{"compound": "dissociation of adsorbed Si3H8 into SiH3SiH2SiH2* and H* on Ni-terminated δ-Ni2Si(100) (lattice parameters b < a < c) bearing 13.4 Si atoms per nm²", "system": "simulation cell of 1.05 nm² in the surface plane", "method": "harmonic transition-state theory on rev-vdW-DF2", "remark": "this method missed its lab check on clean surfaces' barriers; the surface itself rearranges", "lg(k_fwd/s⁻¹) at 200 °C": 6.1, "lg(k_fwd/s⁻¹) at 300 °C": 7.1, "lg(k_fwd/s⁻¹) at 400 °C": 7.8, "log10 of the reverse rate constant in s⁻¹ at 300 °C, per site at unit coverages": -3.7, "log10 of the reactive sticking coefficient at 300 °C": -4.3}
{"compound": "SiCl3F(ads) → SiCl2F(ads) + Cl(ads) on C54-TiSi2(131) (Si/Ti termination, a < b < c)", "method": "harmonic transition-state theory on optB88-vdW//rev-vdW-DF2", "remark": "the same calculation in rev-vdW-DF2 missed its lab check on barriers", "lg(k_fwd/s⁻¹) at 200 °C": 10.1, "lg(k_fwd/s⁻¹) at 300 °C": 10.5, "lg(k_fwd/s⁻¹) at 400 °C": 10.9, "log10 of the reverse rate constant in s⁻¹ at 300 °C, per site at unit coverages": -11.0, "log10 of the reactive sticking coefficient at 300 °C": 0.0}
{"compound": "elementary step SiCl4* → SiCl3* + Cl* on NiSi(111) (Ni/Si termination) precovered with 1.9 cyclopentadienyl (Cp) per nm²", "system": "simulation cell of 1.54 nm² in the surface plane", "method": "harmonic transition-state theory on r2SCAN+rVV10//rev-vdW-DF2", "remark": "the same calculation in rev-vdW-DF2 missed its lab check on clean surfaces' barriers; the saddle is mainly another motion than the bond's breaking; may be too fast, as any rise to the separated fragments isn't counted", "lg(k_fwd/s⁻¹) at 200 °C": 7.4, "lg(k_fwd/s⁻¹) at 300 °C": 8.2, "lg(k_fwd/s⁻¹) at 400 °C": 8.9, "log10 of the reactive sticking probability at 300 °C, assuming no blocking by the layer": -3.5}
{"compound": "fragmentation of surface-bound SiH3N(CH3)2 into surface-bound N(CH3)2 and SiH3 on silicon-terminated NbSi2(10-12) with 13.7 predeposited silicon atoms per square nanometer", "system": "simulation cell of 1.53 nm² in the surface plane", "method": "harmonic transition-state theory on rev-vdW-DF2", "remark": "this method missed its lab check on clean surfaces' barriers; the surface itself rearranges; the layer has a lower arrangement that the search missed", "lg(k_fwd/s⁻¹) at 200 °C": 6.9, "lg(k_fwd/s⁻¹) at 300 °C": 7.8, "lg(k_fwd/s⁻¹) at 400 °C": 8.5}
{"compound": "CHOH* → CH* + OH* on Al-terminated Ni2Al3(10-11)", "method": "harmonic transition-state theory on rev-vdW-DF2", "remark": "this method missed its lab check on barriers", "lg(k_fwd/s⁻¹) at 200 °C": 11.1, "lg(k_fwd/s⁻¹) at 300 °C": 11.5, "lg(k_fwd/s⁻¹) at 400 °C": 11.8, "log10 of the reverse rate constant in s⁻¹ at 300 °C, per site at unit coverages": -13.4}
{"compound": "Al(CH3CH(CH2)CH3)2I* → Al(CH3CH(CH2)CH3)2* + I* step on η2-CuAl(001), Al/Cu-terminated, Miller indices for b < c < a", "method": "harmonic transition-state theory on r2SCAN+rVV10//rev-vdW-DF2", "remark": "the same calculation in rev-vdW-DF2 missed its lab check on barriers", "lg(k_fwd/s⁻¹) at 200 °C": 9.4, "lg(k_fwd/s⁻¹) at 300 °C": 10.0, "lg(k_fwd/s⁻¹) at 400 °C": 10.4, "log10 of the reverse rate constant in s⁻¹ at 300 °C, per site at unit coverages": 10.5, "log10 of the reactive sticking coefficient at 300 °C": 0.0}
{"compound": "NH3* dissociation to NH2* + H* on O/Rh(111) with 11.9 O atoms/nm²", "system": "simulation cell of 1.01 nm² in the surface plane", "method": "harmonic transition-state theory on rev-vdW-DF2", "remark": "this method missed its lab check on clean surfaces' barriers", "lg(k_fwd/s⁻¹) at 200 °C": -6.9, "lg(k_fwd/s⁻¹) at 300 °C": -3.3, "lg(k_fwd/s⁻¹) at 400 °C": -0.8, "log10 of the reverse rate constant in s⁻¹ at 300 °C, per site at unit coverages": 9.2, "log10 of the reactive sticking probability at 300 °C, assuming no blocking by the layer": -7.8}
{"compound": "WOF(ads) → WF(ads) + O(ads) on WSi2(112) (tetragonal, Si termination, F precoverage 9.6 nm⁻²)", "system": "simulation cell of 1.24 nm² in the surface plane", "method": "harmonic transition-state theory on rev-vdW-DF2", "remark": "this method missed its lab check on clean surfaces' barriers; the surface itself rearranges; the layer rearranges into a higher form than its reference, and a lower one may exist; the barrier may be too high, as the path starts above the reactants' lowest state; may include a further rebuilding of the surface", "lg(k_fwd/s⁻¹) at 200 °C": -4.6, "lg(k_fwd/s⁻¹) at 300 °C": -1.5, "lg(k_fwd/s⁻¹) at 400 °C": 0.7}